Task: estimate the PET-OMAD-S (machine-learned potential) result for LiSr$_{3}$ (Fm-3m).
Answer: enthalpy of mixing ΔH$_{mix}$ with respect to pure Im-3m strontium and Im-3m lithium 85.40 meV atom⁻¹

Task: estimate the r²SCAN result for LiSr (Pm-3m) (remark: doubtful: it includes the strain energy of another functional's geometry).
Answer: enthalpy of mixing ΔH$_{mix}$ with respect to pure Im-3m strontium and Im-3m lithium 0.170 meV atom⁻¹